At the DFT (r2SCAN) level, a neutral Au vacancy (site 2 of 5) in TaAu5 (space group Amm2) (36-atom cell) shows a density of states within about 0.4 eV of the Fermi energy of 0.485 states/eV per atom.